At the scalar-relativistic PBE0 level, a free pair of neutral cobalt and hafnium atoms (lowest electronic state found, head-on collision, by centre-of-mass energy) (remark: not checked against measurements; lacks spin-orbit coupling, which matters here) shows a distance of closest approach at 1 eV of 1.631 Å, a distance of closest approach at 3 eV of 1.555 Å, a distance of closest approach at 10 eV of 1.419 Å, a distance of closest approach at 30 eV of 1.251 Å and a distance of closest approach at 100 eV of 1.037 Å.